Compound  Symmetry  Theory  Remark  Result
Ta6Co7 mu phase  -  EAM (force field)  -  shear modulus (Hill average) 50.73 GPa; Young's modulus (Hill average) 138.4 GPa; elastic constant C11 256.7 GPa; elastic constant C12 139.5 GPa; elastic constant C13 113.1 GPa; elastic constant C33 286.9 GPa
trigonal Fr4K2ICl5  P-3m1  PET-MAD-S 1.6 (machine-learned potential)  -  shear modulus (Hill average) 5.54 GPa; Young's modulus (Hill average) 14.64 GPa; elastic constant C11 20.27 GPa; elastic constant C12 7.81 GPa; elastic constant C13 11.05 GPa; elastic constant C33 23.20 GPa
cubic Ti3SnC  Pm-3m  MACE-MPA-0 (machine-learned potential)  -  shear modulus (Hill average) 69.86 GPa; Young's modulus (Hill average) 178.8 GPa; elastic constant C11 235.7 GPa; elastic constant C12 85.39 GPa; elastic constant C44 66.53 GPa; Poisson's ratio (Hill average) 0.280
tetragonal MgCo4Sn6  I-42m  SevenNet-l3i5 (machine-learned potential)  -  shear modulus (Hill average) 29.71 GPa; Young's modulus (Hill average) 80.05 GPa; elastic constant C11 129.0 GPa; elastic constant C12 53.34 GPa; elastic constant C13 72.27 GPa; elastic constant C33 137.6 GPa
triclinic Zr2CrWTa4C8  P-1  MACE-MPA-0 (machine-learned potential)  -  shear modulus (Hill average) 188.8 GPa; Young's modulus (Hill average) 471.9 GPa; highest zone-centre vibration of the computed cell 691.9 cm⁻¹; energy of mixing from ZrCrTa2C4 and ZrWTa2C4 in the C2/m structure -8.203 meV/atom; Poisson's ratio (Hill average) 0.250; longitudinal speed of sound in a polycrystal 7.033 km/s
orthorhombic LuMn2C2  Fddd  MACE-MPA-0 (machine-learned potential)  -  shear modulus (Hill average) 55.49 GPa; Young's modulus (Hill average) 153.8 GPa; highest zone-centre vibration of the computed cell 724.6 cm⁻¹; Poisson's ratio (Hill average) 0.386; longitudinal speed of sound in a polycrystal 5.694 km/s; transverse speed of sound in a polycrystal 2.457 km/s
Na4LiI5  Immm  PET-MAD-S 1.6 (machine-learned potential)  -  shear modulus (Hill average) 11.38 GPa; Young's modulus (Hill average) 28.37 GPa; Poisson's ratio (Hill average) 0.247; longitudinal speed of sound in a polycrystal 2.977 km/s; transverse speed of sound in a polycrystal 1.726 km/s; elastic Debye temperature 179.8 K
orthorhombic Mg2SeS  Fmm2  PBEsol  -  shear modulus (Hill average) 8.28 GPa; Young's modulus (Hill average) 23.18 GPa; energy of mixing from MgSe and MgS in the I-43m structure 2.238 meV/atom; Poisson's ratio (Hill average) 0.399; longitudinal speed of sound in a polycrystal 4.765 km/s; transverse speed of sound in a polycrystal 1.955 km/s
cubic PdNi4In  F-43m  MACE-MPA-0 (machine-learned potential)  -  shear modulus (Hill average) 56.49 GPa; Young's modulus (Hill average) 151.4 GPa; elastic constant C11 220.4 GPa; elastic constant C12 126.2 GPa; elastic constant C44 63.77 GPa; Poisson's ratio (Hill average) 0.340
Mg4NbSbAs6  Cm  PET-MAD-S 1.6+D3(BJ) (machine-learned potential)  -  shear modulus (Hill average) 13.08 GPa; Young's modulus (Hill average) 36.20 GPa; highest zone-centre vibration of the computed cell 304.6 cm⁻¹; Poisson's ratio (Hill average) 0.384; longitudinal speed of sound in a polycrystal 4.184 km/s; transverse speed of sound in a polycrystal 1.819 km/s
Sc2RuPd  P4/mmm  PET-MAD-S 1.6 (machine-learned potential)  -  shear modulus (Hill average) 58.92 GPa; Young's modulus (Hill average) 150.3 GPa; elastic constant C11 217.0 GPa; elastic constant C12 49.98 GPa; elastic constant C13 68.47 GPa; elastic constant C33 194.4 GPa
tetragonal HgMgSe2  I-42d  r2SCAN  -  shear modulus (Hill average) 15.30 GPa; Young's modulus (Hill average) 41.59 GPa; elastic constant C11 60.12 GPa; elastic constant C12 43.44 GPa; elastic constant C13 43.82 GPa; elastic constant C33 62.40 GPa
orthorhombic LaCuAu2  Cmcm  PET-OMat-S (machine-learned potential)  -  shear modulus (Hill average) 23.46 GPa; Young's modulus (Hill average) 64.05 GPa; highest zone-centre vibration of the computed cell 153.7 cm⁻¹; energy of mixing from LaAu3 and LaCu3 in the P63/mmc structure -29.93 meV/atom; Poisson's ratio (Hill average) 0.365; longitudinal speed of sound in a polycrystal 3.116 km/s
monoclinic TaW7As8  Cm  SevenNet-l3i5 (machine-learned potential)  -  shear modulus (Hill average) 44.01 GPa; Young's modulus (Hill average) 121.3 GPa; highest zone-centre vibration of the computed cell 229.8 cm⁻¹; energy of mixing from WAs and TaAs in the Pnma structure -4.423 meV/atom; Poisson's ratio (Hill average) 0.378; longitudinal speed of sound in a polycrystal 4.187 km/s
monoclinic Pt2SnGeSe2  P21  PET-OMat-S (machine-learned potential)  -  shear modulus (Hill average) 52.68 GPa; Young's modulus (Hill average) 135.9 GPa; highest zone-centre vibration of the computed cell 217.2 cm⁻¹; energy of mixing from PtSnSe and PtGeSe in the Pca21 structure 18.28 meV/atom; Poisson's ratio (Hill average) 0.290; longitudinal speed of sound in a polycrystal 4.198 km/s
Hf3Zr2WSi6C12  P31m  PET-OMat-S (machine-learned potential)  -  shear modulus (Hill average) 61.10 GPa; Young's modulus (Hill average) 163.4 GPa; highest zone-centre vibration of the computed cell 808.3 cm⁻¹; energy of mixing from HfZrSi2C4 and HfWSi2C4 in the P3m1 structure -21.27 meV/atom; Poisson's ratio (Hill average) 0.337; longitudinal speed of sound in a polycrystal 6.218 km/s
Ti6N5  C2/m  PET-MAD-S 1.6 (machine-learned potential)  -  shear modulus (Hill average) 146.4 GPa; Young's modulus (Hill average) 359.8 GPa; Poisson's ratio (Hill average) 0.229; longitudinal speed of sound in a polycrystal 8.912 km/s; transverse speed of sound in a polycrystal 5.284 km/s; elastic Debye temperature 801.1 K
tetragonal Cr8BC3  P422  SevenNet-l3i5 (machine-learned potential)  -  shear modulus (Hill average) 136.7 GPa; Young's modulus (Hill average) 355.5 GPa; highest zone-centre vibration of the computed cell 576.9 cm⁻¹; energy of mixing from Cr2B and Cr2C in the I4/mcm structure 7.219 meV/atom; Poisson's ratio (Hill average) 0.300; longitudinal speed of sound in a polycrystal 8.263 km/s
tetragonal Li2CuTaTe4  P-42m  PET-OMat-S (machine-learned potential)  -  shear modulus (Hill average) 6.27 GPa; Young's modulus (Hill average) 15.74 GPa; elastic constant C11 22.86 GPa; elastic constant C12 0.89 GPa; elastic constant C13 4.07 GPa; elastic constant C33 35.72 GPa
Si8SeS3  Cm  rev-vdW-DF2  doubtful: it relaxed to a cell whose proportions differ from the given one's by over 8%  shear modulus (Hill average) 27.64 GPa; Young's modulus (Hill average) 66.86 GPa; highest zone-centre vibration of the computed cell 536.3 cm⁻¹; energy of mixing from Si2Se and Si2S in the Cmcm structure 0.314 meV/atom; Poisson's ratio (Hill average) 0.209
cubic MnCoPtGa  F-43m  PET-OMat-S (machine-learned potential)  -  shear modulus (Hill average) 57.44 GPa; Young's modulus (Hill average) 154.4 GPa; elastic constant C11 196.9 GPa; elastic constant C12 149.6 GPa; elastic constant C44 102.5 GPa; Poisson's ratio (Hill average) 0.344
monoclinic CaHgO2  C2/m  revPBE0  -  shear modulus (Hill average) 20.91 GPa; Young's modulus (Hill average) 56.84 GPa; Poisson's ratio (Hill average) 0.359; longitudinal speed of sound in a polycrystal 3.880 km/s; transverse speed of sound in a polycrystal 1.819 km/s; elastic Debye temperature 233.0 K
monoclinic Sr2Ir2Sn  C2/c  PET-OMAD-S (machine-learned potential)  -  shear modulus (Hill average) 34.94 GPa; Young's modulus (Hill average) 90.43 GPa; Poisson's ratio (Hill average) 0.294; longitudinal speed of sound in a polycrystal 3.582 km/s; transverse speed of sound in a polycrystal 1.935 km/s; elastic Debye temperature 222.5 K
rhombohedral BaSr3O3  R3m  MACE-MPA-0 (machine-learned potential)  -  shear modulus (Hill average) 12.41 GPa; Young's modulus (Hill average) 32.37 GPa; highest zone-centre vibration of the computed cell 325.1 cm⁻¹; energy of mixing from Ba4O3 and Sr4O3 in the P-43m structure 2.854 meV/atom; Poisson's ratio (Hill average) 0.304; longitudinal speed of sound in a polycrystal 3.467 km/s